First-principles data

isolated neutral N–Hg atom pair, lowest electronic state found, interaction energy divided by the bare nuclear Coulomb repulsion | scalar-relativistic r2SCAN (remark: not checked against measurements) | screening function (1.8 Å apart) 0.000272 | screening function (2 Å apart) 7.83e-05 | screening function (2.2 Å apart) 7.92e-06 | screening function (2.4 Å apart) -1.32e-05
[Ga(C2O4)2(H2O)2]- (solvent: water), octahedral, singlet, ligand bound by 4 carboxyl O; ligand, in any protonation state: oxalate | ωB97M-V/SMD//B3LYP-D4 with 12 explicit outer waters | total intrinsic atomic orbital charge on the outer waters -0.01 e
a-SiO2 surface, F surface density 4.1 nm⁻², ligand transfer F* + SiHCl(CH3)2 → Cl* + SiHF(CH3)2, which hands Cl to a top Si atom (originally bonded to 3 O and 1 F), A = 1.45 nm² per surface cell | r2SCAN+rVV10 (remark: one patch of a glass that a learned potential made) | Bader charge of the reacting F atom at the transition state -0.89 e | Bader charge of the reacting Cl atom at the transition state -0.74 e
reaction C2* → 2 C* on Si-terminated tetragonal WSi2(112) | harmonic transition-state theory on optB88-vdW//rev-vdW-DF2 (remark: the same calculation in rev-vdW-DF2 missed its lab check on barriers; the surface itself rearranges) | log10 of the forward rate constant in s⁻¹ (200 °C) -3.8 | log10 of the forward rate constant in s⁻¹ (300 °C) -0.8 | log10 of the forward rate constant in s⁻¹ (400 °C) 1.3 | log10 of the backward rate constant in s⁻¹ (300 °C, per site at unit coverages) 0.9
greenockite (cadmium sulphide), sodium-for-cadmium substitution | r2SCAN+rVV10 with HSE06 band edges + a polaron self-interaction correction (remark: may be too deep; a charge may not be stable; this method missed its lab check) | transition level above valence band (0/-1) 0.32 eV | transition level below conduction band (0/-1) 1.91 eV [expt.: CdS (P63mc): defect level above the valence band = 169 meV (for Na, acceptor, substitutional), defect level above the valence band = 169 meV (for Na, acceptor, cation site)]
wurtzite aluminum nitride (P63mc, hexagonal), nitrogen on the aluminum site, spin magnetic moments of 0 and 1 μB in charge states 0 and -1, respectively, metastable in charge state -1 | DD-r2SCAN (remark: a lower electronic state was found; such values missed their lab check) | relaxation energy (charge 0, from the geometry of charge -1) 1.35 eV | Huang Rhys factor (charge 0, from the geometry of charge -1) 20 | effective phonon energy (charge 0, along the 0/-1 configuration coordinate) 65 meV | relaxation energy (charge -1, from the geometry of charge 0) 2.69 eV | Huang Rhys factor (charge -1, from the geometry of charge 0) 61 | effective phonon energy (charge -1, along the 0/-1 configuration coordinate) 42 meV
Lu3SnC (Pm-3m), r2SCAN structure | DFT (r2SCAN) | mean Fermi velocity 5.00 ×10⁵ m/s
polar orthorhombic (Pca21) HfO2 with uncompensated vacancies on 4.69% of the O sites, stress-free, Hf32O61 cell, single domain, axis 1 the long one and 3 along the polarization as counted from fluorite | DFT (LDA) (remark: not checked against measurements) | piezoelectric constant d33 -4.9 pm/V | piezoelectric constant d31 -0.5 pm/V | piezoelectric constant d32 -1.7 pm/V | piezoelectric constant d15 -0.9 pm/V | piezoelectric constant d24 7.8 pm/V | piezoelectric constant d33,f of a clamped film (along c) -5.72 pm/V
gas-phase dissociative ionization e⁻ + Nb(NtBu)Cl → NbCl⁺ + NtBu + 2 e⁻ | PBE0-D3(BJ)//ωB97X-D3(BJ) (remark: not checked against measurements) | thermochemical threshold energy at 0 K 12.53 eV
ruthenium (Ru) (P63/mmc, hexagonal), Ga substituting for Ru at the I2 intrinsic stacking fault on (0001) | PBEsol on r2SCAN geometries (remark: not checked against measurements; the reference site may not be converged) | segregation energy (on the site nearest the fault plane, negative if bound) -0.480 eV
reaction Al(C2H5)(Cp)* → Al(Cp)* + C2H5* on Al-terminated Al3Ti(110) | rev-vdW-DF2 (remark: the saddle has no imaginary mode on a rigid slab) | Al-C distance in the transition state (breaking bond) 2.48 Å | net Bader charge on the adsorbate in the transition state -0.85 e | zero-point correction to the forward barrier -0.02 eV
initially bare monoclinic HfO2(-111), then modified (O replaced by 2 Cl: 0.8 per nm²), recoil ejection of Cl from the surface, Cl sitting 0.20 Å below the top atom, 2-fold coordinated to substrate Hf, kicked straight out along the normal, lateral cell area 1.31 nm², 0 K | r2SCAN molecular dynamics (remark: not checked against measurements) | outward kinetic energy left to the Cl once it has escaped (estimated after a recoil of 8.265 eV) 1.99 eV